amorphous gallium zinc oxide with an atomic Ga:Zn ratio of 5:1, Ga atom (neighbours O at 1.90, 1.91, 1.93, 1.95 and 1.96 Å; nearest metal Ga at 2.89 Å; 4.76 Å from the defect) at an O vacancy holding one H (charge 0; as H on metal; the missing O was bonded to 2 Ga and 1 Zn; nearest metals Ga at 1.9 Å, Ga at 2.0 Å, Zn at 2.3 Å, Ga at 3.2 Å and Ga at 3.3 Å) / HSE06 on r2SCAN geometries (remark: a learned potential made the glass; it may ionize in a larger cell; this form is never the stable one in HSE06) / integrated s spin density within the atom's PAW sphere: 0.002 electrons / p component of the local spin magnetization in the PAW sphere: 0.000 electrons / l = 2 spin population in the atom's PAW augmentation sphere: 0.000 electrons
amorphous gallium zinc oxide with an atomic Ga:Zn ratio of 1:5, Zn atom (neighbours O at 1.88, 1.95, 1.97 and 2.08 Å; nearest metal Zn at 2.70 Å; 4.21 Å from the defect) at interstitial H (charge 0; as H on metal; nearest metals Zn at 1.8 Å, Zn at 1.8 Å, Zn at 2.6 Å, Zn at 2.7 Å and Zn at 3.1 Å) / LAK on r2SCAN geometries (remark: a learned potential made the glass; the structure isn't a minimum in HSE06; this form is never the stable one in HSE06) / integrated s spin density within the atom's PAW sphere: -0.002 electrons / p component of the local spin magnetization in the PAW sphere: 0.000 electrons / l = 2 spin population in the atom's PAW augmentation sphere: 0.009 electrons
amorphous indium gallium oxide with an atomic In:Ga ratio of 2:1, In atom (neighbours O at 2.07, 2.08, 2.14, 2.28 and 2.29 Å; nearest metal In at 3.04 Å; 2.19 Å from the defect) at an O vacancy (charge +1; the missing O was bonded to 4 In; nearest metals In at 2.1 Å, In at 2.2 Å, In at 2.4 Å, In at 2.5 Å and Ga at 3.4 Å) / r²SCAN (remark: a learned potential made the glass; it may ionize in a larger cell; this form is never the stable one in HSE06) / integrated s spin density within the atom's PAW sphere: 0.022 electrons / p component of the local spin magnetization in the PAW sphere: 0.015 electrons / l = 2 spin population in the atom's PAW augmentation sphere: 0.005 electrons
amorphous In-Ga oxide (In:Ga = 1:1), In atom (neighbours O at 2.04, 2.05, 2.10 and 2.28 Å; nearest metal Ga at 3.07 Å; 2.33 Å from the defect) at an O vacancy holding one H (charge 0; as H on metal; the missing O was bonded to 3 In and 1 Ga; nearest metals In at 1.6 Å, Ga at 2.2 Å, In at 2.3 Å, In at 3.3 Å and Ga at 3.6 Å) / r²SCAN (remark: a learned potential made the glass; this form is never the stable one in HSE06) / integrated s spin density within the atom's PAW sphere: 0.025 electrons / p component of the local spin magnetization in the PAW sphere: 0.034 electrons / l = 2 spin population in the atom's PAW augmentation sphere: 0.013 electrons
amorphous In-Ga-Zn oxide (In:Ga:Zn = 1:1:2), Ga atom (neighbours O at 1.80, 1.85 and 1.87 Å; nearest metal Zn at 2.79 Å; 1.86 Å from the defect) with the most spin in its sphere at an O vacancy (charge +1; the missing O was bonded to 2 In, 1 Ga and 1 Zn; nearest metals Ga at 1.9 Å, In at 2.1 Å, Zn at 2.5 Å, In at 2.7 Å and Ga at 3.0 Å) / LAK on r2SCAN geometries (remark: a learned potential made the glass; this form is never the stable one in HSE06) / integrated s spin density within the atom's PAW sphere: 0.055 electrons / p component of the local spin magnetization in the PAW sphere: 0.069 electrons / l = 2 spin population in the atom's PAW augmentation sphere: 0.008 electrons
amorphous In-Ga-Zn-O (In:Ga:Zn = 1:3:6), Zn atom (neighbours O at 1.94, 1.98, 2.09, 2.18 and 2.27 Å; nearest metal Ga at 2.94 Å; 7.83 Å from the defect) at an O vacancy holding one H (charge 0; as H on metal; the missing O was bonded to 1 Ga and 3 Zn; nearest metals Ga at 1.8 Å, Zn at 1.9 Å, Zn at 2.2 Å, Zn at 2.7 Å and Zn at 3.3 Å) / r²SCAN (remark: a learned potential made the glass; this form is never the stable one in HSE06) / integrated s spin density within the atom's PAW sphere: 0.002 electrons / p component of the local spin magnetization in the PAW sphere: 0.001 electrons / l = 2 spin population in the atom's PAW augmentation sphere: 0.001 electrons
amorphous In-Ga-Zn-O (In:Ga:Zn = 1:4:1), In atom (neighbours O at 2.05, 2.11, 2.12, 2.15 and 2.28 Å; nearest metal Ga at 3.01 Å; 2.59 Å from the defect) at an O vacancy (charge +1; the missing O was bonded to 3 In and 1 Ga; nearest metals Ga at 1.9 Å, In at 2.3 Å, In at 2.6 Å, In at 2.6 Å and Ga at 3.2 Å) / r²SCAN (remark: a learned potential made the glass; this form is never the stable one in HSE06) / integrated s spin density within the atom's PAW sphere: 0.004 electrons / p component of the local spin magnetization in the PAW sphere: 0.001 electrons / l = 2 spin population in the atom's PAW augmentation sphere: 0.001 electrons
amorphous In-Ga-Zn-O (In:Ga:Zn = 3:2:1), In atom (neighbours O at 2.06, 2.11, 2.12, 2.13, 2.40 and 2.47 Å; nearest metal In at 3.11 Å; 4.9 Å from the defect) at an O vacancy (charge +1; the missing O was bonded to 2 In and 2 Ga; nearest metals Ga at 1.8 Å, Ga at 1.9 Å, In at 2.2 Å, In at 2.4 Å and Ga at 3.5 Å) / LAK on r2SCAN geometries (remark: a learned potential made the glass; this form is never the stable one in HSE06) / integrated s spin density within the atom's PAW sphere: 0.004 electrons / p component of the local spin magnetization in the PAW sphere: 0.005 electrons / l = 2 spin population in the atom's PAW augmentation sphere: 0.002 electrons